First-principles data

SiHCl3 adsorbed on Si-terminated CoSi2(111) precovered with 3.4 acac per nm², 1.49 nm² cell, acac: acetylacetonate by rev-vdW-DF2 (remark: the layer rearranges into a lower form than its reference; the layer has a lower arrangement that the search missed) => longest Cl-Si bond length in the adsorbate 2.05 Å, r(Si–H) within the adsorbate 1.48 Å